[HSE12] MgGa2SiAs4 in I-42m, (100) surface, 8.7 Å thin film: computed Eg = 0.00 eV
[PBEsol+D3] ordered Bi2S2.5Se0.5 in C2/m, (010) surface, 6.1 Å thin film: valence band maximum below the vacuum level = 5.21 eV
[r2SCAN meta-GGA] zinc blende gallium arsenide, point defect Cl_As, 1/27 substitution (remark: doubtful): substitutional energy = 1.63 eV
[optB88-vdW] ZrAu2Ga in Fm-3m, point defect Cd_Au, 1/16 substitution: density of electronic states g(E) within roughly 0.4 eV on either side of the Fermi level = 0.415 states/eV per atom
[r2SCAN-L] Pd2Au5Ag in Pbam: density of electronic states g(E) within roughly 0.4 eV on either side of the Fermi level = 0.332 states/eV per atom
[MS-PBEl] ZrSn3Se8 in P-1, point defect Cl_Se (site 1 of 4), 1/16 substitution: computed gap between the highest occupied and lowest unoccupied levels = 0.000 eV
[DFT (PBEsol)] Pt2Sn3 in P6_3/mmc, point defect W_Sn (10-fold site), 5.56% W doping: density of electronic states g(E) within roughly 0.4 eV on either side of the Fermi level = 0.387 states/eV per atom
[PBEsol+DMFT] ZrNbGa in P4/nmm, point defect Ga_Zr^{0}, 24 atoms per supercell: largest long-lived d-shell local moment in the paramagnetic state = 0.115 μB, max. d-shell μ_inst = 1.735 μB
[HSE03] CsK2AsO4 in I-42m, (100) surface, 9.6 Å thin film: computed lowest direct bandgap = 4.100 eV
[DFT (PBEsol)] LaY2IrO7 in Cmcm (remark: doubtful: the cell and its end members may not have kept one structure): energy of mixing ΔE_mix (reference states: La3IrO7 and Y3IrO7, both in space group Cmcm) = -24.77 meV per atom
[vdW-DF3-opt1] Ca2Zn2As3 in P-1, Au substituting for Zn (site 1 of 2), 1 in 8: computed gap between the highest occupied and lowest unoccupied levels = 0.000 eV
[PET-MAD-S 1.6 (machine-learned potential)] Fr2AgBiI6 in Fm-3m, Pb substituting for Bi, 1 in 4: substitutional energy = -0.87 eV
[r2SCAN meta-GGA] Zr3Nb2Ge3 in P6_3/mcm, point defect Ga_Ge, 1/12 substitution: substitutional energy = 0.36 eV
[EV93] ScO2 (scandium dioxide) in C2/m, (010) surface, 10.1 Å thin film: valence band maximum below the vacuum level = 4.10 eV
[r2SCAN meta-GGA] NiRhAgCu3 in I4/mmm: E_form = 0.12 eV atom⁻¹
[rVV10] TiS3 in Cmcm (remark: doubtful: the gap is so narrow that the bands may be inverted): effective mass of electrons = 0.89 m_0
[mBEEF] Hg2Sb12Se7Te14 in P1, close pair (remark: doubtful: it includes the strain energy of another functional's geometry): binding energy Eb of the defect pair (negative for attraction) = 0.136 eV
[DFT (PBEsol)] pyrochlore gadolinium hafnate, point defect In_Hf, 1/8 substitution: lattice parameter along the a axis = 10.49 Å, ⟨dNN⟩ (dopant site, 6-fold coordination) = 2.142 Å, change in average atomic volume = 0.234 %
[optB88-vdW] MgZn2O3 in Amm2, point defect Mn_Zn (site 3 of 4), 1/8 substitution: net μ_spin per cell = 4.938 μB, maximum local spin moment = 4.355 μB
[r2SCAN meta-GGA] HMnCl3, sheet: lattice parameter along the a axis = 3.674 Å, lattice constant b = 9.121 Å, height difference Δz between the highest and lowest atoms = 4.508 Å
[DFT (PBEsol)] NaCd4P3 in R-3m, (11-20) surface, 8.6 Å thin film: valence band maximum below the vacuum level = 4.56 eV
[DFT (PBEsol)] La6NbO12 in R-3: atomic volume = 15.7 A^3/atom
[DFT (PBEsol)] In2Sn5 in Immm, (100) surface, 8.4 Å thin film: density of electronic states g(E) within roughly 0.2 eV on either side of the Fermi level = 0.484 states/eV per atom
[MACE-MPA-0 (machine-learned potential)] Pt3Cu2Al10 in C2/m, point defect V_Al^{0} (site 2 of 5), 45 atoms per supercell, pure elements as reference: formation enthalpy = 1.99 eV